PBEsol run on Ni5Sn2 in P4/mmm (remark: without LO-TO splitting) finished: top zone-centre optical mode = 262 cm^-1
MACE-MPA-0 (machine-learned potential) run on Sr3NiO4 in Pm-3m (remark: not the ground state; without LO-TO splitting) finished: top zone-centre optical mode = 351 cm^-1
PET-MAD-S 1.6 (machine-learned potential) run on ZrSi7C3Ge5 in R3m (remark: without LO-TO splitting) finished: top zone-centre optical mode = 770 cm^-1
PBEsol run on WRhNi2 in P4/mmm (remark: without LO-TO splitting) finished: top zone-centre optical mode = 242 cm^-1
PBEsol run on W2MoSi2 in P4/mbm (remark: without LO-TO splitting) finished: top zone-centre optical mode = 491 cm^-1
HSE06 run on Sc2InS in R-3m (remark: without LO-TO splitting) finished: top zone-centre optical mode = 365 cm^-1
rVV10 run on C4H5N3O2 in P1, at p = 6 GPa (remark: without LO-TO splitting) finished: top zone-centre optical mode = 3195 cm^-1
PBEsol run on MgZrN2 in P3m1 (remark: without LO-TO splitting) finished: top zone-centre optical mode = 663 cm^-1